crystal, space group, case, method, remark, surface energy γ [J m-2]
Cd3SSeTe, Imm2, "(100) surface, 6.6 Å film", PBEsol+D3(BJ), doubtful: it includes the strain energy of another functional's geometry, 0.6
BaSrRh4Ge4, C2/m, "(010) surface, 8.4 Å film", MACE-MPA-0 (machine-learned potential), -, 1.0
zinc-blende InSb, F-43m, "(110) surface, 4.7 Å film", PBE, -, 0.3
strontium lanthanum gallate, #107, "(100) slab, 3.8 Å thick film", PBEsol, -, 0.9
Li2AgP, #194, "(0001) slab, 3.8 Å thick film", PET-OMAD-S (machine-learned potential), -, 0.5
Ta2NbP3, #189, "(10-10) slab, 4.9 Å thick film", r²SCAN, -, 2.5
LiGaGe, #186, "(11-20) slab, 4.2 Å thick film", LDA, doubtful: it includes the strain energy of another functional's geometry, 0.9
C11b tungsten disilicide, -, "(001) slab, 3.9 Å thick film", PBE, doubtful: it includes the strain energy of another functional's geometry, 2.4
PtNiCu2, #12, "(010) slab, 3.9 Å thick film", optB88-vdW, doubtful: it includes the strain energy of another functional's geometry, 2.3
orthorhombic palladium monogermanide, -, "(010) slab, 3.6 Å thick film", revPBE, doubtful: it includes the strain energy of another functional's geometry, 0.8
Al2BAs3, #156, "(11-20) slab, 5.8 Å thick film", PET-OMat-S (machine-learned potential), -, 0.5
TaMoC2, #187, "(11-20) slab, 8.9 Å thick film", r²SCAN, -, 3.1
alpha-silver aluminate, -, "(11-20) slab, 4.4 Å thick film", PBEsol, doubtful: it includes the strain energy of another functional's geometry, 1.5
Ni3Te2, #11, "(010) slab, 7.5 Å thick film", PBEsol, -, 1.0
HfZrO4, Pc, "(010) surface, 15.1 Å film", LDA, doubtful: it includes the strain energy of another functional's geometry, 2.2
2H-aluminum phosphide, -, "(11-20) slab, 7.8 Å thick film", LDA, doubtful: it includes the strain energy of another functional's geometry, 1.0
NiAs-type AuSn, -, "(10-10) slab, 3.8 Å thick film", r2SCAN+D3(BJ)-ATM, doubtful: it includes the strain energy of another functional's geometry, 0.6
Ta2ZrN3, P-62m, "(10-10) surface, 4.6 Å film", PBE, -, 2.9
NiCuSb2, #164, "(10-10) slab, 14.0 Å thick film", AM05, -, 0.9
rutile SnO2, P42/mnm, "(100) surface, 7.2 Å film", PBEsol, -, 1.3
ordered Sc0.5Al0.5N, #12, "(010) slab, 7.6 Å thick film", PW91, doubtful: it includes the strain energy of another functional's geometry, 2.7
dimanganese antimonide, #129, "(100) slab, 3.9 Å thick film", PET-OMat-S (machine-learned potential), not the ground state, 1.0
rutile GeO2, P42/mnm, "(100) surface, 6.7 Å film", PBE, -, 0.8
LiCuO2, #12, "(100) slab, 12.5 Å thick film", PBEsol, -, 0.3